magnesia (Fm-3m), Mg-site Zn, charge +1, spin 1/2, about D2h symmetry, nucleus: O with 1 Zn at 2.02 Å and 5 Mg at 2.13 to 2.23 Å, with the most spin, mean of 2 alike by HSE06 → ¹⁷O A_iso -26.0 MHz, anisotropic part b of the ¹⁷O hyperfine interaction (A∥ = a_iso + 2b) -38.7 MHz, quadrupolar coupling constant χ of oxygen-17 -6.51 MHz, electric field gradient asymmetry parameter 0.01, N↑ − N↓ in the atom's Voronoi cell 0.238 electrons, s contribution to the site's PAW-sphere spin magnetisation 0.005 electrons
β-gallia, O-site S, charge +1, spin 1/2, on the O site with 3 Ga at a mean 1.91 Å, about C1 symmetry, nucleus: O with 4 Ga at 1.89 to 2.12 Å, 2.92 Å from the atom with the most spin by HSE06 (remark: this charge is never the stable one) → ¹⁷O A_iso -11.7 MHz, anisotropic part b of the ¹⁷O hyperfine interaction (A∥ = a_iso + 2b) -4.56 MHz, quadrupolar coupling constant χ of oxygen-17 -2.10 MHz, electric field gradient asymmetry parameter 0.39, N↑ − N↓ in the atom's Voronoi cell 0.026 electrons, s contribution to the site's PAW-sphere spin magnetisation 0.002 electrons
quartz (silicon dioxide) (P3221), Si-site Os, charge +2, spin 1, about C2 symmetry, nucleus: O with 1 Si at 1.74 Å and 1 Os at 1.78 Å, 1.78 Å from the atom with the most spin, mean of 2 alike by PBEsol on HSE06 geometries (remark: the ground state is unsure) → ¹⁷O A_iso -7.08 MHz, anisotropic part b of the ¹⁷O hyperfine interaction (A∥ = a_iso + 2b) 10.2 MHz, quadrupolar coupling constant χ of oxygen-17 -6.03 MHz, N↑ − N↓ in the atom's Voronoi cell 0.241 electrons
sinoite (disilicon dinitride oxide), Si-site Ni, charge -1, spin 3/2, about C1 symmetry, nucleus: O with 1 Si at 1.59 Å and 1 Ni at 1.78 Å, 1.78 Å from the atom with the most spin by HSE06 → ¹⁷O A_iso -25.8 MHz, anisotropic part b of the ¹⁷O hyperfine interaction (A∥ = a_iso + 2b) -5.12 MHz, quadrupolar coupling constant χ of oxygen-17 -3.76 MHz, electric field gradient asymmetry parameter 0.32, N↑ − N↓ in the atom's Voronoi cell 0.193 electrons, s contribution to the site's PAW-sphere spin magnetisation 0.010 electrons
monoclinic ZrO2 (P21/c), Ir on Zr's site, charge +1, spin 1, about C1 symmetry, nucleus: O with 1 Ir at 1.98 Å and 3 Zr at 2.22 to 2.39 Å, 1.98 Å from the atom with the most spin by DD-PBE0 on HSE06 geometries (remark: the ground state is unsure) → ¹⁷O A_iso -6.33 MHz, anisotropic part b of the ¹⁷O hyperfine interaction (A∥ = a_iso + 2b) 6.48 MHz, quadrupolar coupling constant χ of oxygen-17 -4.02 MHz, N↑ − N↓ in the atom's Voronoi cell 0.144 electrons
HfSiO4 (I41/amd), La on Hf's site next to a vacancy of O, charge +2, spin 1/2, about C1 symmetry, nucleus: O with 1 Si at 1.65 Å and 2 Hf at 2.16 to 2.28 Å, 2.28 Å from the atom with the most spin by PBEsol on HSE06 geometries (remark: the defect's images may have set the spin's place) → ¹⁷O A_iso -31.2 MHz, anisotropic part b of the ¹⁷O hyperfine interaction (A∥ = a_iso + 2b) -44.8 MHz, quadrupolar coupling constant χ of oxygen-17 3.17 MHz, N↑ − N↓ in the atom's Voronoi cell 0.281 electrons
rutile GeO2 (P42/mnm), Cu on Ge's site, charge -2, spin 1/2, about C2h symmetry, nucleus: O with 2 Ge at 1.80 to 1.81 Å and 1 Cu at 2.00 Å, 2.0 Å from the atom with the most spin, mean of 2 alike by PBEsol on HSE06 geometries → ¹⁷O A_iso -44.9 MHz, anisotropic part b of the ¹⁷O hyperfine interaction (A∥ = a_iso + 2b) -11.9 MHz, N↑ − N↓ in the atom's Voronoi cell 0.069 electrons
hexagonal lanthanum(III) oxide, complex formed by a missing La atom and La-site Hf, charge +1, spin 1/2, about C1 symmetry, nucleus: O with 1 O at 1.33 Å and 5 La at 2.75 to 2.95 Å, 1.33 Å from the atom with the most spin by PBEsol on HSE06 geometries (remark: a lower, rearranged state exists) → ¹⁷O A_iso -14.4 MHz, anisotropic part b of the ¹⁷O hyperfine interaction (A∥ = a_iso + 2b) -60.0 MHz, N↑ − N↓ in the atom's Voronoi cell 0.357 electrons
α-aluminium oxide, Ir interstitial, charge 0, spin 1/2, about C1 symmetry, nucleus: O with 3 Al at 1.84 to 1.88 Å and 1 Ir at 2.01 Å, 2.01 Å from the atom with the most spin by r²SCAN on HSE06 geometries (remark: this charge is never the stable one; in a test radical the isotropic part was over 25% off the all-electron value) → ¹⁷O A_iso -30.6 MHz, anisotropic part b of the ¹⁷O hyperfine interaction (A∥ = a_iso + 2b) -12.0 MHz
HfZrO4 (Pc), Ti on Hf's site next to interstitial H, polar orthorhombic phase, Hf and Zr in alternate (001) planes, charge -2, spin 1/2, about C1 symmetry, nucleus: O with 1 Ti at 2.05 Å, 2 Zr at 2.06 to 2.09 Å and 1 H at 2.32 Å, 2.05 Å from the atom with the most spin by PBEsol on HSE06 geometries → ¹⁷O A_iso 2.88 MHz, anisotropic part b of the ¹⁷O hyperfine interaction (A∥ = a_iso + 2b) -0.96 MHz, quadrupolar coupling constant χ of oxygen-17 1.13 MHz, N↑ − N↓ in the atom's Voronoi cell -0.003 electrons
wurtzite zinc(II) oxide, complex formed by a missing O atom and Zn-site Na, charge 0, spin 1/2, about Cs symmetry, nucleus: O with 4 Zn at 1.94 to 1.99 Å, 1.94 Å from the atom with the most spin, mean of 2 alike by PBEsol on HSE06 geometries (remark: this charge is never the stable one) → ¹⁷O A_iso -19.9 MHz, anisotropic part b of the ¹⁷O hyperfine interaction (A∥ = a_iso + 2b) -3.83 MHz, quadrupolar coupling constant χ of oxygen-17 -0.86 MHz, N↑ − N↓ in the atom's Voronoi cell 0.027 electrons
monoclinic hafnium dioxide (P21/c), complex formed by Hf-site Ti and O-site S, charge -1, spin 1/2, on the O site with 3 Hf at a mean 2.08 Å, about C1 symmetry, nucleus: O with 1 Ti at 2.12 Å and 3 Hf at 2.14 to 2.25 Å, 2.12 Å from the atom with the most spin by PBEsol on HSE06 geometries → ¹⁷O A_iso 2.73 MHz, anisotropic part b of the ¹⁷O hyperfine interaction (A∥ = a_iso + 2b) -2.07 MHz, quadrupolar coupling constant χ of oxygen-17 -0.71 MHz, N↑ − N↓ in the atom's Voronoi cell 0.020 electrons
rutile titania (P42/mnm), Ti-site Mn, charge -1, spin 2, about D2h symmetry, nucleus: O with 2 Ti at 1.86 to 1.87 Å and 1 Mn at 2.09 Å, 2.09 Å from the atom with the most spin, mean of 2 alike by DD-PBE0 on HSE06 geometries → ¹⁷O A_iso -13.7 MHz, anisotropic part b of the ¹⁷O hyperfine interaction (A∥ = a_iso + 2b) -0.82 MHz, quadrupolar coupling constant χ of oxygen-17 -1.70 MHz, N↑ − N↓ in the atom's Voronoi cell 0.037 electrons
C-type yttrium(III) oxide, complex formed by Y-site Al and Y-site Al, charge +1, spin 1/2, on the Y site with 6 O at a mean 2.28 Å and the Y site with 6 O at a mean 2.28 Å, about C1 symmetry, nucleus: O with 1 Al at 1.97 Å and 2 Y at 2.50 to 2.52 Å, with the most spin by DD-PBE0 on HSE06 geometries (remark: a lower, rearranged state exists) → ¹⁷O A_iso -49.9 MHz, anisotropic part b of the ¹⁷O hyperfine interaction (A∥ = a_iso + 2b) -126 MHz, quadrupolar coupling constant χ of oxygen-17 -13.9 MHz, N↑ − N↓ in the atom's Voronoi cell 0.847 electrons
tetragonal strontium titanium oxide (I4/mcm), Ti-site Pt, charge -1, spin 1/2, about C1 symmetry, nucleus: O with 1 Ti at 1.92 Å, 1 Pt at 2.00 Å and 4 Sr at 2.63 to 2.90 Å, 2.0 Å from the atom with the most spin by r²SCAN on HSE06 geometries (remark: some of the distortion may be the host's own; in a test radical the isotropic part was over 25% off the all-electron value) → ¹⁷O A_iso -13.3 MHz, anisotropic part b of the ¹⁷O hyperfine interaction (A∥ = a_iso + 2b) -2.16 MHz